DFT results

cubic ZnO2; HSE06+BSE; lowest direct exciton binding energy 1.326 eV; energy of the first bright exciton 3.209 eV; index of refraction n at a wavelength of 589 nm accounting for electron-hole attraction 1.945
CaO (P63/mmc), +1.5% biaxial strain in the (0001) plane, other dimensions held; HSE06+BSE; lowest direct exciton binding energy 0.680 eV; energy of the first bright exciton 4.495 eV; index of refraction n at a wavelength of 589 nm accounting for electron-hole attraction 2.043; vs observed: unstrained CaO (lime, cubic, Fm-3m): refractive index 1.837 (at 589 nm)
LaVO4 (I41/a), on the lattice of LaTaO4; HSE06+BSE (remark: doubtful); lowest direct exciton binding energy 1.238 eV; energy of the first bright exciton 3.824 eV; index of refraction n at a wavelength of 589 nm accounting for electron-hole attraction 2.255
AlNbO4 (F-43m), on the lattice of AlVO4; HSE06+BSE; lowest direct exciton binding energy 2.338 eV; energy of the first bright exciton 4.579 eV; index of refraction n at a wavelength of 589 nm accounting for electron-hole attraction 1.628
rhombohedral potassium niobium oxide KNbO3 (R-3); HSE06+BSE; lowest direct exciton binding energy 1.336 eV; energy of the first bright exciton 4.503 eV; index of refraction n at a wavelength of 589 nm accounting for electron-hole attraction 2.067; vs observed: KNbO3 (Amm2): refractive index 2.3
monoclinic calcium niobium vanadium oxide CaNbVO6 (Cm); G0W0+BSE; lowest direct exciton binding energy 1.206 eV; energy of the first bright exciton 3.549 eV; index of refraction n at a wavelength of 589 nm accounting for electron-hole attraction 2.231
tetragonal MgTeO4 (I-4); HSE06+BSE; lowest direct exciton binding energy 2.938 eV; energy of the first bright exciton 3.000 eV
rhombohedral Li5HF4 (R-3m); HSE06+BSE; lowest direct exciton binding energy 1.807 eV; energy of the first bright exciton 5.239 eV; index of refraction n at a wavelength of 589 nm accounting for electron-hole attraction 1.596